First-principles data

Q: What does HSE06 on r2SCAN geometries give for an O atom (bonded to 2 In and 1 Ga; 3.89 Å from the defect) at interstitial H (charge -1; as a hydroxyl; nearest metals Ga at 2.4 Å, Zn at 2.6 Å, In at 2.8 Å, Ga at 3.1 Å and Zn at 3.3 Å) in a-InGaZnO$_4$ (remark: such values missed their lab check; a learned potential made the glass; metals trap two of the electrons, and in HSE06 such forms are almost never as stable as charge +1; includes a lasting rearrangement of the glass; the sign means little, as η is near 1)?
A: The C_Q(¹⁷O) is 4.25 MHz.